Computed values

Crystal, Space group, System, Method, Result
SrGa2Sb2, "P63/mmc, #194", -, r²SCAN+rVV10, ΔEf -0.58 eV atom⁻¹
WMn2B2C, "Cmmm, #65", (101) face, DFT (r2SCAN), surface energy per unit area 1.93 J/m2
Al3Si, "P2/c, #13", -, DFT (r2SCAN), ΔEf 0.09 eV atom⁻¹
YCoRu, "Imma, #74", "double counting: fixed, bands: r2scan, kelvin: 600", "r²SCAN+DMFT at 600 K with a fixed double counting, paramagnetic", "paramagnetic DMFT band gap 0.0 eV; DMFT long-time local moment along one axis in the paramagnetic state, maximum over sites 0.50 μ_B; largest single-axis instantaneous local moment from dynamical mean-field theory 1.51 μ_B"
W3O5, "Pnma, #62", -, hybrid DFT (HSE06), ΔEf -1.71 eV atom⁻¹
NiPd3Cu2, "P4/mmm, #123", "j: 0.1, double counting: fixed, bands: pbesol, kelvin: 600", PBEsol+DMFT at 600 K with J = 0.1 eV and a fixed double counting, magnetic-ion contribution to the states at the poorer edge of the DMFT gap (0 if there is no gap or a wide band sets it) 0.00 %
Pd6Tl2H, P4/mmm, -, DFT (r2SCAN), modulus of rigidity 41 GPa; Young's modulus 112 GPa
RbSbO3, "R-3, #148", -, hybrid DFT (HSE06), calculated smallest valence-to-conduction band separation at the same k-point 4.71 eV
TaNb4Fe4P4, I4/m, (130) surface, DFT (r2SCAN), surface energy per unit area 2.38 J/m2
BaTi2Se5, P-1, -, DFT (r2SCAN), ΔEf -1.50 eV atom⁻¹
SrCuCoF7, C2/c, element: Cu, r²SCAN+U+V (U and V by linear response), maximum atomic moment m_max within r²SCAN+U+V 3.13 μ_B
Mg2NiP2, Immm, -, r²SCAN+rVV10, ΔEf -0.63 eV atom⁻¹